Computed values

crystal; space group; system; measured; functional; remark; result
PdTeI2; P2_1/m, monoclinic; -; -; r²SCAN+D3(BJ); -; E_form -0.45 eV/atom
Sn4Zn2Ba3; C2/m, monoclinic; +2% equibiaxial strain in (001); -; BEEF-vdW; -; near-Fermi-level density of states (DOS, window half-width ≈ 0.2 eV) 0.278 states/eV per atom
FeS; P-6m2; on the lattice of TiS; unstrained FeS (phase not stated): band gap = 0.1 eV; MS-PBEl; -; computed bandgap 0.00 eV
BiCu2LaO2Se2; P4mm, tetragonal; -; -; r2SCAN; -; E_form -1.49 eV/atom
ZnPd3; Imm2, orthorhombic; -; -; MACE-MPA-0 (machine-learned potential); -; E_form -0.31 eV/atom
C12H10Cl2HgN2O4; P-1, triclinic; -; -; r²SCAN+D3(BJ); -; m_e* 5.39 m_e
TaNa2CsSe4; I-42m, tetragonal; -; -; PET-MAD-S 1.6+D3(BJ) (machine-learned potential); -; wavenumber of the lowest-lying optical phonon at the Brillouin zone centre (negative if imaginary) 37.64 cm-1
CsNa3S2; P-4m2; -; -; PBEsol; -; m_e* 0.30 m_e
VCa2O3; Immm, orthorhombic; -; -; r2SCAN; doubtful; m_h* (harmonic average over directions) 4.998 m_e
MgHg3STe3; R3m, rhombohedral; -; -; PBEsol; -; "arithmetic mean of the Voigt and Reuss shear moduli 12.27 GPa; aggregate Young's modulus Y (VRH) 33.57 GPa; elastic constant C11 63.32 GPa; elastic constant C12 34.29 GPa; elastic constant C13 29.55 GPa; elastic constant C33 68.80 GPa"
COSe; R3m, rhombohedral; at a pressure of 2 GPa; -; rVV10; -; m_h* (harmonic average over directions) 1.739 m_e
NiTaF6; C2/m; on the lattice of PdTaF6; -; PBEsol+DMFT; -; "maximum long-time d-shell magnetic moment in the paramagnetic phase 0.988 Bohr magnetons; max. instantaneous d moment 1.008 Bohr magnetons"
ZnPb4S3Se2; I4mm, tetragonal; -; -; PBEsol; doubtful: the gap is so narrow that the bands may be inverted; m_e* 0.21 m_e
FeC4N6; P4_2/mnm, tetragonal; -; -; PBEsol; -; K_0 72 GPa
Hf3B2N; P-3m1, trigonal; +1.2% [0001] uniaxial strain; -; AM05; -; near-Fermi-level density of states (DOS, window half-width ≈ 0.2 eV) 0.296 states/eV per atom
Np2KTe6; Immm, orthorhombic; +3% (001) biaxial strain, out-of-plane dimension fixed; -; HSE06; doubtful: the k-points may have missed a band edge, or a crossing of bands; "electron spin polarization in an energy window around E_F 75.85 %; highest spin magnetic moment among all atomic sites 3.612 Bohr magnetons"